Within r2SCAN meta-GGA, Zn3FeN3 (space group Pm) is found to have a cell volume per atom of 12 Å³ per atom.
Within DFT (PBE), EuRh2In (space group Cmcm) is found to have a cell volume per atom of 21 Å³ per atom.
Within HSE06 hybrid DFT, ZnZrF6 (space group Fm-3m) is found to have a cell volume per atom of 16 Å³ per atom.
ordered CuGa₀.₅Al₀.₅Te₂ (space group #121) was studied in r2SCAN+rVV10, where its cell volume per atom equals 27 Å³ per atom.
YZn3N3 (space group P63/mmc) was studied in HSE06 hybrid DFT, where its cell volume per atom equals 12 Å³ per atom.
Co₂MnS₆ (space group #58) was studied in DFT (PBE), where its cell volume per atom equals 14 Å³ per atom.
Within r2SCAN meta-GGA, wurtz-stannite Li₂CdSiS₄ is found to have a cell volume per atom of 21 Å³ per atom.
Within r2SCAN+rVV10, NaH2BS3O12 (space group C2) is found to have a cell volume per atom of 14 Å³ per atom.